First-principles data

Formula, Symmetry, Case, Method, Remark, Result
interstitial H at the interfaces of SiO2 with both polar surfaces of 4H-SiC, -, "7.0 Å into the 4H-SiC from interface 2, the C face, (000-1), of 4H-SiC against SiO2, bonded to 1 C + 1 Si at charge +1, bonded to 4 Si at charge -1", HSE06, one site in one model; this method missed its lab check; includes rebonding, mass-weighted displacement ΔQ between the charge states (+1/-1) 3.5 amu^½ Å
Si, -, "F-Au pair (F_i–Au_Si), charge -1, spin 1/2, about Cs symmetry, nucleus: Si with 4 Si at 2.34 to 2.36 Å, 7.75 Å from the atom with the most spin, mean of 2 alike", HSE06, sensitive to the k-mesh; the isotropic part lacks core polarization, principal ²⁹Si hyperfine value (smallest in size) -12.5 MHz; principal ²⁹Si hyperfine value (middle in size) -13.1 MHz; principal ²⁹Si hyperfine value (largest in size) -19.0 MHz
monoclinic Sn2Cu5Te7, "C2, #5", "structure optimized with r2SCAN, axes chosen so that a > c > b", PBEsol, "without dispersion, so weakly bound layers or chains may lie too far apart", mean Fermi velocity 4.74 ×10⁵ m/s
gaseous Sn(iPr)⁻, -, "triplet, anion of: isopropyltin", ωB97X-D3(BJ), -, Hirshfeld charge on the Sn atom -0.56 e; Hirshfeld charge on the isopropyl ligand -0.44 e; Hirshfeld spin population on the Sn atom 1.78; Hirshfeld spin population on the isopropyl ligand 0.22
adsorbate-free monoclinic HfO2(-111), -, "gain peak (mostly the antisymmetric deformation of CH3 bonded to Si) in the infrared difference spectrum (after less before, reacting groups only, field normal to the surface, 20 cm-1 line width) of the step SiMe3(NMe2) → SiMe3* + NMe2*, 1.3 nm² supercell", r²SCAN+rVV10, not checked against measurements; the product may have lower forms, "infrared intensity gained (per cell, as that of one line of the same height) 5.3 km/mol"
H-terminated Si0.5Ge0.5(100)-(2×1) (one H per dimer atom), -, "surface Si atom (bonded to H, Si and Ge, and to C of the adsorbate; 0.1 Å below the adsorbate-free surface's top heavy atom) beside intact adsorbed 1,3-dimethylimidazol-2-ylidene, at a coverage of 0.82/nm²", r²SCAN on r²SCAN+rVV10 geometries, "one random arrangement of the alloy; at best metastable, as a reacted form is lower; a bond of the surface opens", "Bader charge of Si (ground state) 1.21 e; Bader charge of Si (with the core hole, counting its charge) 0.34 e"
amorphous InGaZnO4 of low density (5.53 g/cm³), -, "O atom (bonded to 2 Ga and 1 Zn; 3.64 Å from the defect) at interstitial H (charge -1; as H on metal; nearest metals Zn at 1.6 Å, Zn at 1.7 Å, In at 2.3 Å, Ga at 3.3 Å and Zn at 3.5 Å)", r2SCAN, "not checked against measurements; a learned potential made the glass; usually not the lowest form at this charge; without the cell's charged background, about 0.2 eV higher per unit of positive charge; with the core hole its sign may differ", initial-state O 1s binding-energy shift (relative to its element's mean in the defect-free film) 0.31 eV; initial-state O 1s binding-energy shift (relative to the same atom without the defect) 0.00 eV
clean Cu(111) surface, -, "Se atom (bonded to 2 H, and to Cu of the surface) of intact adsorbed H2Se, at a coverage of 1.14/nm²", r²SCAN on r²SCAN+rVV10 geometries, -, "Bader charge of Se (ground state) 0.22 e; Bader charge of Se (with the core hole, counting its charge) 0.14 e; adsorbate's gain of Bader electrons with the core hole (which overstates the charge transfer) 0.69"
gaseous HfI(NMe2)2, -, name: bis(dimethylamido)iodohafnium, binary-encounter-Bethe (BEB) theory on Hartree-Fock orbitals with an ωB97M-V threshold, not checked against measurements; Hartree-Fock's electronic state may differ from DFT's, peak total electron-impact ionization cross section 25.1 Å²; electron energy at the peak of the ionization cross section 68 eV
"In-Ga-Zn oxide (amorphous, 5:1:6 metal atomic ratio)", -, "O atom (bonded to 3 In at 2.05 to 2.14 Å), pristine structure from quench run 2", r²SCAN with semicore states, such values missed their lab check; a learned potential made the glass, quadrupole coupling C_Q of ¹⁷O 3.40 MHz
CuAl2, I4/mcm, "free-standing 1.13 nm thick (110) film, 11 atomic layers, both faces Al-terminated and cut 0.77 Å above the next Cu layer", r2SCAN, this method missed its lab check on elements' work functions, work function 4.35 eV
single Mo-for-Ru substitution in the uppermost atomic plane of Ru(0001), -, -, rev-vdW-DF2, this method missed its lab check on pure metals, "substitution energy (Mo taken from solid Mo, Ru returned to solid Ru) -0.31 eV; segregation energy (from the like site 4.2 Å deep, negative if this site is favored) -0.08 eV"
clean GaN(10-10) surface under +3.0% in-plane strain, -, "reaction NH3(g) → NH2* + H* (dissociative adsorption; NH2 goes to the Ga atom and H to the N atom) at two bonded surface atoms (bare Ga and bare N), surface cell area 1.40 nm²", r²SCAN+rVV10, -, N-Ga distance at the transition state (a bond that the reaction forms) 1.98 Å; H-N distance at the transition state (a bond that the reaction forms) 1.40 Å; N-H distance at the transition state (a bond that the reaction breaks) 1.27 Å; lower bound on the transition state's imaginary frequency 1356 cm-1
amorphous SiO2 with 4.1 OH per nm², -, "methoxo(methyl)bis(methylcyclopentadienyl)hafnium adsorbed on a full inhibitor layer of butylphosphonic acid (bound by BuPO3H2 + OH* → PC4H10O3* + H2O; 3.4 per nm²), 1.45 nm² cell", rev-vdW-DF2//r²SCAN+rVV10, not checked against measurements; one patch of a glass that a learned potential made; the slab has a lower form, molecular adsorption energy (negative if bound) -0.95 eV
gas-phase oxidative addition of SiH4 to Ir(Me-amd)(CO)2 to give IrH(Me-amd)(SiH3)(CO)2, -, "Me-amd: N,N'-dimethylacetamidinate", transition-state theory with Eckart tunneling on PBE0-D3(BJ)//ωB97X-D3(BJ), the same calculation in ωB97M-V missed its lab check on rates; may be far slower at low pressure, "log10 of the rate constant in cm³ molecule⁻¹ s⁻¹ (100 °C, high-pressure limit) -19.7; log10 of the rate constant in cm³ molecule⁻¹ s⁻¹ (200 °C, high-pressure limit) -18.4; log10 of the rate constant in cm³ molecule⁻¹ s⁻¹ (300 °C, high-pressure limit) -17.6; log10 of the rate constant in cm³ molecule⁻¹ s⁻¹ (400 °C, high-pressure limit) -17.0"
AlH2(acac)(a) → AlH2(a) + acac(a) on molybdenum(110), -, acac: acetylacetonate, harmonic transition-state theory on r²SCAN+rVV10//rev-vdW-DF2, the same calculation in rev-vdW-DF2 missed its lab check on barriers; DFT didn't follow the whole path, "log10 of the forward rate constant in s⁻¹ (200 °C) 9.2; log10 of the forward rate constant in s⁻¹ (300 °C) 9.9; log10 of the forward rate constant in s⁻¹ (400 °C) 10.4; log10 of the backward rate constant in s⁻¹ (300 °C, per site at unit coverages) 10.3; log10 of the reaction probability per collision from the gas (300 °C) 0.0"
IrGa2, Cmcm, "r2SCAN structure, axes a < c < b", r²SCAN+SOC, -, "product ρλ of resistivity and mean free path (constant mean free path, along a) 9.48 ×10⁻¹⁶ Ω m²; product ρλ of resistivity and mean free path (constant mean free path, along b) 65.8 ×10⁻¹⁶ Ω m²; product ρλ of resistivity and mean free path (constant mean free path, along c) 54.8 ×10⁻¹⁶ Ω m²; product ρλ of resistivity and mean free path (constant mean free path, from the conductivity's mean over directions) 21.6 ×10⁻¹⁶ Ω m²"
amorphous In-Ga oxide (In:Ga = 1:2), -, "In atom (neighbours O at 2.12, 2.15, 2.19, 2.20 and 2.35 Å; H at 1.97 Å; nearest metal Ga at 3.02 Å; 1.97 Å from the defect) at an O vacancy holding two H (charge 0; as two H on metals; the missing O was bonded to 1 In and 2 Ga; nearest metals Ga at 1.9 Å, In at 2.4 Å, In at 3.1 Å, Ga at 3.3 Å and Ga at 3.4 Å)", LAK on r²SCAN geometries, "such values missed their lab check, which had only other elements; a learned potential made the glass; includes a lasting rearrangement of the glass", quadrupole coupling C_Q of ¹¹⁵In -130 MHz; field-gradient asymmetry η 0.37
gaseous bis(cyclopentadienyl)dihydridotungsten (WCp2H2), -, "C atom (bonded to H, 2 C and W; one of 10 alike), single molecule in vacuum", r²SCAN ΔSCF on r²SCAN+rVV10 geometries, "its lab check passed, but lacked some of these elements", "core-level C 1s binding energy (from the vacuum level, calibrated to one measured line) 290.18 eV; core-level C 1s binding-energy shift (relative to C bonded to 4 H in gaseous CH4) -0.66 eV; initial-state part of the C 1s shift (relative to C bonded to 4 H in gaseous CH4) 1.01 eV; final-state (screening) part of the C 1s shift (relative to C bonded to 4 H in gaseous CH4) -1.67 eV"
"In-Ga-Zn oxide (amorphous, 10:1:1 metal atomic ratio)", -, "O atom (bonded to 3 In; 3.03 Å from the defect) at an O vacancy holding one H (charge -1; as H on metal; the missing O was bonded to 3 In and 1 Zn; nearest metals In at 1.7 Å, In at 2.0 Å, In at 2.3 Å, In at 3.5 Å and In at 3.9 Å)", r2SCAN, "such values missed their lab check; a learned potential made the glass; it may ionize in a larger cell; metals trap two of the electrons, and in HSE06 such forms are almost never as stable as charge +1", quadrupole coupling C_Q of ¹⁷O 2.80 MHz; field-gradient asymmetry η 0.35
the gas-phase dissociative electron attachment e⁻ + BH(OH)2 → BH(OH)⁻ + OH, -, -, ωB97M-V//ωB97X-D3(BJ), not checked against measurements, thermochemical threshold energy at 0 K 6.27 eV
Janus 2H WSSe monolayer (no substrate) with substitutional Nb_W, -, -, r²SCAN+rVV10+SOC, a carrier spreads over the cell; such values missed their lab check, transition level above valence band (0/-1) 0.40 eV; transition level below conduction band (0/-1) 1.18 eV; transition level relative to the vacuum level (0/-1) -5.03 eV
Mo(NH2)Br4* dissociation to Mo(NH)Br4* and H* on the Mo/N termination of β-Mo2N(001), -, -, optB88-vdW//rev-vdW-DF2, the same calculation in rev-vdW-DF2 missed its lab check, activation barrier from the adsorbed reactant 1.35 eV
an isolated pair of neutral P and Ar atoms, -, "lowest electronic state found, classical scattering by the repulsive part of the potential, by centre-of-mass energy", scalar-relativistic MP2, not checked against measurements, momentum-transfer cross section (at 100 eV) 3.38 Å²; momentum-transfer cross section (at 300 eV) 1.86 Å²; momentum-transfer cross section (at 1000 eV) 0.797 Å²; momentum-transfer cross section (at 3000 eV) 0.340 Å²